Fe2Si (P-3m1) by HSE12s => calculated band-gap energy 0.0 eV
ZrAl$_2$ (No. 191) by DFT (r2SCAN) => softest optical mode frequency at q = 0 (negative if unstable) 152.9 cm-1
Hf$_2$NbCN$_2$ (No. 107) by DFT (PBEsol) => ΔH$_f$ -1.4 eV/atom
Zn$_2$PCl$_2$ (No. 12), on the lattice of Hg2PCl2 by DFT (PBEsol) => softest optical mode frequency at q = 0 (negative if unstable) -66.02 cm-1, mean electronic dielectric constant ε$_∞$ 5.818, mean long-wavelength refractive index 2.412
Mg$_2$Al$_2$S$_2$Se$_3$ (No. 164) by rVV10 => calculated band-gap energy 1.1 eV
Sc$_7$AlN$_8$ (No. 123) by DFT (PBEsol) => elastic stiffness coefficient c$_{44}$ 174.4 GPa, VRH Poisson's ratio 0.192, v$_L$ (polycrystal) 10.02 km s⁻¹, speed of sound (shear waves, polycrystal) 6.189 km s⁻¹, Debye temperature from elastic constants 918.1 K
Na2HgTe2 (I4/mmm) by DFT (PBEsol) (remark: without LO-TO splitting) => highest-frequency Γ mode without LO–TO splitting 206 cm-1
CsNaSe (No. 187) by SCAN => calculated band-gap energy 2.1 eV